Simulation summary

Calculations on a complex of substitutional B and interstitial Cr (B(Si)–Cr(i)) in Si-I (charge 0, spin 5/2, about C3v symmetry, nucleus: Si with 4 Si at 2.36 to 2.41 Å and 1 Cr at 2.79 Å, 2.79 Å from the atom with the most spin, mean of 3 alike) with HSE06 yield a net spin on the atom (in its Voronoi cell) of 0.052 electrons, a net p spin on the atom (in its PAW sphere) of 0.007 electrons and a net d spin on the atom (in its PAW sphere) of 0.004 electrons.